Calculated properties

Compound	Space group	Case	Functional	Remark	Result
La2TaNb3Co4	C222	-	PET-OMat-S (machine-learned potential)	-	G_VRH 41.17 GPa; Hill-averaged Young's modulus 108.7 GPa; Poisson's ratio (Hill) 0.320; polycrystalline P-wave velocity 4.292 km s⁻¹; aggregate shear-wave velocity VS 2.210 km s⁻¹; Debye temperature (elastic) 275.3 K
In4AlGaP2Sb4	#1	-	PET-OMat-S (machine-learned potential)	-	atomic volume 30.6 Å³/atom
Mg5Se2Te3	I-4m2	-0.8% uniaxial strain along [001]	HSEsol	-	calculated Eg 2.95 eV
Mn3ZnC	#221	-1.2% biaxial strain in the (110) plane	HSE	-	atomic volume 13.2 Å³/atom
TiZr5	#12	-	r²SCAN	without LO-TO splitting	highest phonon wavenumber at q = 0 (without LO–TO splitting) 176 cm⁻¹
LaBiSc2O6	#146	-	CAM-B3LYP+SOC	without LO-TO splitting	highest phonon wavenumber at q = 0 (without LO–TO splitting) 695 cm⁻¹
MgHfAu2Si2	#187	-	MACE-MPA-0 (machine-learned potential)	-	frequency of the lowest Γ-point optical mode (negative values denote imaginary frequencies) 74.95 cm⁻¹
Li3TaO4	C2/m	-3% biaxial strain in the (001) plane, other dimensions held	GGA-PBEsol	-	average nearest-neighbour interatomic distance 1.973 Å; shortest Ta–neighbor distance in the first coordination shell 1.938 Å; longest Ta bond length in the first coordination shell 2.005 Å
Mg2CdSe2Te	#36	-3% uniaxial strain along [100]	GGA-PBEsol	-	calculated Eg^dir 1.671 eV
Cd3Zn3Se2Te4	Cm	-	LDA	doubtful: it includes the strain energy of another functional's geometry	formation energy -0.32 eV per atom
CdPb3Se3Te	#160	-	GGA-PBEsol	-	atomic volume 30.8 Å³/atom
molybdenum	-	+1% uniaxial strain along [110], other dimensions held	spline MEAM (force field)	-	strain energy Es 1.860 meV per atom; axial stress under uniaxial loading (tensile positive) 3.737 GPa
MgWSe4	P2/c	-	TM	-	formation energy -0.42 eV per atom
KHClI	#6	at 8 GPa	SCAN+rVV10	-	calculated Eg 3.66 eV
Li2IBr	I-42d	-	r2SCAN+D3(BJ)-ATM	-	hole conductivity effective mass (directional harmonic mean) 1.422 m_e; largest normal-mode wavenumber at the simulation cell's Brillouin-zone center 365.9 cm⁻¹
NbSi3CGe3	R3m	-	PET-OMat-S (machine-learned potential)	without LO-TO splitting	highest phonon wavenumber at q = 0 (without LO–TO splitting) 579 cm⁻¹